{"formula": "Sc₆O", "sg": "P3̄1m", "xc": "r²SCAN+rVV10", "DOS near EF (about ±0.2 eV) [states/eV per atom]": 1.434}
{"formula": "Ga₃InAsSb₃", "sg": "Amm2", "xc": "hybrid DFT (HSE06)", "calculated band gap Eg [eV]": 0.53}
{"formula": "YMg₅", "sg": "P4/mmm", "xc": "DFT (r2SCAN)", "DOS near EF (about ±0.2 eV) [states/eV per atom]": 0.487, "energy relative to the Cmmm phase [meV per atom]": 1.10}
{"formula": "Al₅AgW₂Nb", "sg": "C2", "case": "+0.5% equibiaxial strain in (100)", "xc": "DFT (r2SCAN)", "DOS near EF (about ±0.2 eV) [states/eV per atom]": 0.504, "strain energy [meV per atom]": 0.422, "direction-averaged in-plane stress σip (positive for tension) [GPa]": 0.865}
{"formula": "C₁₈H₁₈Cl₂N₂O₂", "sg": "P1̄", "case": "-1% equibiaxial strain in (010)", "xc": "HSE06+D3(BJ)", "calculated band gap Eg [eV]": 3.81}
{"formula": "ZnYPTe", "sg": "R3̄m", "xc": "rev-vdW-DF2", "formation energy [eV atom⁻¹]": -0.89}
{"formula": "FeRuNaP₂", "sg": "F222", "case": "I4̄m2 ordered phase", "xc": "DFT (r2SCAN)", "DOS near EF (about ±0.4 eV) [states/eV per atom]": 0.528}
{"formula": "Co₅MnSb", "sg": "P4/mmm", "xc": "DFT (r2SCAN)", "remark": "doubtful: it relaxed to a cell whose proportions differ from the given one's by over 8%", "volume [Å3/atom]": 13.6}
{"formula": "NiCuDyGe₂", "sg": "I4̄m2", "case": "uniaxially strained by -3% along [100]", "xc": "DFT (PBEsol)", "net magnetization [μB per atom]": 0.95}
{"formula": "Au₈WNb", "sg": "P4/m", "xc": "SCAN", "formation energy [eV atom⁻¹]": 0.15}
{"formula": "CrPbF₆", "sg": "I4/m", "xc": "DFT (r2SCAN)", "remark": "doubtful", "largest local spin magnetic moment μ_spin [μB]": 1.728}
{"formula": "TaYMgBaO₆", "sg": "F4̄3m", "xc": "rMS-RPBEl", "calculated minimum direct band gap [eV]": 3.321}
{"formula": "Bi₂CdS₄", "sg": "R3̄m", "xc": "SCAN0", "calculated minimum direct band gap [eV]": 2.470}
{"formula": "PdMn", "sg": "P4/mmm", "case": "+3% biaxial strain in (001), no Poisson relaxation", "xc": "PBEsol+DMFT", "remark": "not the ground state", "largest persistent d-electron local moment in the paramagnet [μB]": 4.005, "largest instantaneous d-electron local moment [μB]": 4.080}
{"formula": "Cu₁₀PtNi₅", "sg": "Cmmm", "xc": "DFT (PBEsol)", "remark": "doubtful", "DOS near EF (about ±0.4 eV) [states/eV per atom]": 1.052}
{"formula": "HfYNO₂", "sg": "I2₁2₁2₁", "xc": "hybrid DFT (HSE06)", "calculated band gap Eg [eV]": 3.65}
{"formula": "Al₂Sc₃Y₃N₈", "sg": "R3m", "xc": "HISS+SOC", "calculated band gap Eg [eV]": 1.58}
{"formula": "ReSnS₄", "sg": "C2/m", "case": "at p = 4 GPa", "xc": "HISS", "net magnetization [μB per atom]": 0.47}
{"formula": "Ca2SrAl2As4", "sg": "C2/m", "xc": "DFT (PBEsol)", "volume [Å3/atom]": 24.1}
{"formula": "AgRh₅P", "sg": "P4/mmm", "case": "with the lattice vectors of Pd₅AgP", "xc": "DFT (PBEsol)", "DOS near EF (about ±0.2 eV) [states/eV per atom]": 1.188}
{"formula": "CoRu₄WMo₂", "sg": "C2/m", "xc": "DFT (r2SCAN)", "mean distance between the molybdenum site and the 12 closest atoms [Å]": 2.704}
{"formula": "Ni₂Mo₃Nb₄", "sg": "P3̄m1", "case": "uniaxially strained by -0.75% along [11̄00]", "xc": "DFT-LDA", "calculated band gap Eg [eV]": 0.00}
{"formula": "SrNa₄CSe", "sg": "P6̄m2", "xc": "DFT (r2SCAN)", "formation energy [eV atom⁻¹]": -0.04}
{"formula": "Ru₃TiBa₄O₁₂", "sg": "R3̄m", "case": "at p = 7.5 GPa", "xc": "r²SCAN+SOC", "largest local spin magnetic moment μ_spin [μB]": 1.096, "maximum absolute site-resolved orbital moment m_orb [μB]": 0.040}
{"formula": "HfV", "sg": "Pm-3m", "case": "spins tetrahedral", "xc": "DFT-LDA", "net magnetization [μB per atom]": 0.00}
{"formula": "KCsTeSe", "sg": "P3m1", "case": "uniaxially strained by -1.2% along [112̄0]", "xc": "DFT (r2SCAN)", "direction-averaged hole mass mh (harmonic mean) [mₑ]": 1.828, "strain energy [meV per atom]": 0.330, "uniaxial stress (tension positive) [GPa]": -0.181}
{"formula": "AuLiRb₂H₆", "sg": "I4/mmm", "case": "uniaxially strained by -0.5% along [100]", "xc": "DFT (PBEsol)", "strain energy [meV per atom]": 0.060, "uniaxial stress (tension positive) [GPa]": -0.146}
{"formula": "PaAsTe", "sg": "P4/nmm", "xc": "r²SCAN-L", "remark": "doubtful: it includes the strain energy of another functional's geometry", "formation energy [eV atom⁻¹]": -0.98}
{"formula": "HgBr₃", "sg": "C2", "xc": "TASK", "me* [mₑ]": 0.97}
{"formula": "Al₅Cu₄Ir", "sg": "C2/m", "xc": "hybrid DFT (HSE06)", "DOS near EF (about ±0.2 eV) [states/eV per atom]": 0.228}
{"formula": "Pb₄Ge₃Sn", "sg": "Cmm2", "case": "+1% equibiaxial strain in (100)", "xc": "optB86b-vdW", "DOS near EF (about ±0.2 eV) [states/eV per atom]": 0.299}
{"formula": "CuNi₂Pt₄Co", "sg": "P4mm", "xc": "PET-OMat-S (machine-learned potential)", "remark": "without LO-TO splitting", "highest-frequency Γ mode without LO–TO splitting [cm^-1]": 235}